La4V5Si4O22 (C2/m) | DFT-r2SCAN | net spin moment 0.14 μB per atom